First-principles data

r2SCAN gives Ti2VAu [No. 131] (wavelength: 633, thickness: 10) a mean absorption cross section per unit volume of a small sphere in water at wavelengths from 700 to 1350 nm of 2.7 μm² per μm³ and an imaginary part of the interband dielectric function averaged over 800–2500 nm of 63.7.
r2SCAN gives YNiSn [P-62m] a mean absorption cross section per unit volume of a small sphere in water at wavelengths from 700 to 1350 nm of 3.6 μm² per μm³ and a mean absorption cross section per unit volume of a small sphere in water at wavelengths from 400 to 700 nm of 13.3 μm² per μm³.